Simulation summary

compound  symmetry  case  functional  remark  result  measured
ordered CdSnAs₁.₅P₀.₅  C2, no. 5  -  r²SCAN+rVV10  -  formation enthalpy -0.2 eV/atom  -
chalcopyrite CuGaTe2  I-42d  -  r²SCAN  -  electronic dielectric permittivity εel (r2SCAN meta-GGA) 11.71  electronic permittivity = 8 (chalcopyrite, from refractive index squared)
ZnIn2Se4  P-3m1  -  r²SCAN+rVV10  -  lattice thermal conductivity along the most conductive direction at 300 K (BTE, r2SCAN) 4.90 W/(m K)  -
Zr4ON3  Cmmm  -  r²SCAN  -  ρph(300 K) along the best-conducting direction (r2SCAN, SOC-corrected where applicable) 20.64 uOhm cm  -
CaHgO₂ (calcium mercury oxide)  R3̄m, no. 166  temperature: 300, bands: hse06, carriers: electrons, doping: 19  AMSET (r²SCAN's bands fitted to HSE06's, with spin-orbit coupling)  -  n-type carrier mobility at 300 K computed with AMSET 44 cm2/V·s; electron mobility μe at 300 K along the second-highest-mobility axis (AMSET) 61 cm2/V·s; relative contribution of polar optical phonons to electron scattering in the pure crystal at 300 K 87 %; intrinsic electron–polar-phonon scattering rate at 300 K 52.4 per ps; electron mobility at n = 10¹⁹ cm⁻³ and 300 K (AMSET) 30 cm2/V·s; AMSET n-type conductivity at 300 K for n = 10¹⁹ cm⁻³ 49 S/cm  -
NdCu₃Fe₄O₁₂ (neodymium copper iron oxide)  Im3̄, no. 204  -  r²SCAN+U  without LO-TO splitting  top zone-centre optical mode 594 cm⁻¹  -
Nd3Lu  Pm-3m  -  r²SCAN  -  V/N 34 Å³/atom  -
Sc₃Sb₂Se(011̄3) surface  P3̄m1, no. 164  -  r²SCAN  -  surface energy σ 0.7 J/m2  -
Zn₂Sn₃O₈ (zinc tin oxide)  C2/m, no. 12  -  r²SCAN  -  shear modulus G 54 GPa; Young's modulus 144 GPa  -
Ru3Rh  P63/mmc  (0001) surface  r²SCAN  -  surface energy σ 2.7 J/m2  -
D022 Ni₃V  -  -  revTPSS  -  formation enthalpy -0.3 eV/atom  -
KGdS4  P4/nbm  -  r²SCAN  -  formation enthalpy -1.4 eV/atom  -